Computed values

* Cs₂O₂Se₂U (C2/m): r²SCAN+rVV10 ⟨V_Bader⟩(Cs) 37.2 Å3, ⟨V_Bader⟩(U) 17.3 Å3, ⟨V_Bader⟩(O) 16.8 Å3, ⟨V_Bader⟩(Se) 39.2 Å3
* AlNSc₂Ti (P4/mmm): DFT-r2SCAN N 2p orbital occupancy per atom 4.2, E_F-referenced center of mass of the occupied N 2p partial DOS -4.77 eV